[r²SCAN] CsYHgSe3 (Cmcm), +2% biaxial strain in the (001) plane: orientationally averaged effective hole mass (harmonic average) = 0.508 m₀, E_strained − E_unstrained = 4.100 meV/atom, mean in-plane stress σ_∥ (positive = tensile) = 1.031 GPa